First-principles data

Formula, Symmetry, System, Functional, Mean radial shift ⟨Δr⟩ of the defect's first neighbours (negative if inward) [Å], Maximum host-atom displacement Δr_max [Å]
tetragonal lanthanum dicarbide, I4/mmm, "neutral V_C defect, 24-site supercell", PBE, -0.296, 0.296
tetragonal CaZrPt6, P4/mmm, "neutral V_Ca defect, 32-site supercell", PBE, -0.090, 0.143
rhombohedral Al2O3 (alumina), R3m, "neutral V_O defect (site 1 of 3), 35-site supercell", r2SCAN, -0.120, 0.120
orthorhombic CoFe, Cmmm, "neutral V_Fe defect, 32-site supercell", PBEsol, -0.052, 0.070
orthorhombic Ba2SnTiO6, Amm2, "neutral Ti_Ba defect, 30-site supercell", PBEsol, -0.018, 0.473
2H-LiNbS2, P63/mmc, "neutral V_Nb defect, 32-site supercell", PBEsol, 0.008, 0.106
trigonal CdZn5S3Te3, P3m1, "neutral V_Te defect (next to 4 Zn), 36-site supercell", LDA, -0.386, 0.665
L-antimony(III) oxyfluoride, -, "neutral V_Sb defect, 24-site supercell", PBE+D3(BJ), 0.273, 1.027
rutile-type iridium oxide, -, "neutral V_O defect, 24-site supercell", PBE, -0.127, 0.198
FePCl, Pmn21, "neutral P-on-Cl antisite, 24-atom cell", PBE, -0.196, 0.373
tetragonal CaFe2PAs, I4mm, "neutral P_As defect, 25-site supercell", PBEsol, -0.037, 0.038
hexagonal WSeS (tungsten sulfoselenide), P-6m2, "neutral V_W defect (next to 6 Se), 24-site supercell", PBE+D3(BJ), -0.083, 0.084
trigonal WMoS2Se2, P3m1, "neutral W_Mo defect (next to 6 Se), 36-site supercell", PBE+D3(BJ), 0.005, 0.005
trigonal Sc3InAl2N6, P3m1, "neutral V_N defect (site 4 of 6), 48-site supercell", PBEsol, 0.020, 0.073
trigonal ordered ZnS0.5Se0.5, P3m1, "neutral V_Zn defect (site 1 of 6), 36-site supercell", PBEsol, -0.203, 0.226
HfSnGe2O8, C2, "neutral Hf-on-Ge antisite (site 1 of 2), 24-atom cell", r2SCAN, 0.203, 0.390